Calculated properties

formula; functional; remark; result
cyclo[CH2CH2CH2CH2CH2CH2]_ads → cyclo[CH2CH2CH2CH2CH2CH]_ads + H_ads at the iridium (100) surface; harmonic transition-state theory on RPBE//rev-vdW-DF2; -; "log10 of the reverse rate constant in s⁻¹ at 300 °C, per site at unit coverages 8.3; log10 of the reactive sticking coefficient at 300 °C -10.0"
the reaction Rh(CH2CHCH2)2(CH2CHCH)* → Rh(CH2CHCH2)2* + CH2CHCH* on Rh(100); harmonic transition-state theory on r2SCAN+rVV10//rev-vdW-DF2; "the same calculation in rev-vdW-DF2 missed its lab check on barriers; the path may not begin at the reactant's pose"; log10 of the reverse rate constant in s⁻¹ at 300 °C, per site at unit coverages 7.3